Computed values

Calculations on Ag substituting for Al (4-fold site) in Bi2Al4O9 in Pbam (1 in 8) with DFT (PBEsol) yield a computed widest gap near the Fermi level of 1.912 eV and a computed gap between filled and empty levels of 0.447 eV. Calculations on Pb substituting for Al in delafossite CuAlO2 in R-3m (1 in 13) with HSE06 hybrid DFT yield a computed widest gap near the Fermi level of 1.476 eV, a computed gap between filled and empty levels of 1.139 eV, a net spin moment of the cell of 1 μB and a largest spin moment on one atom of 0.213 μB.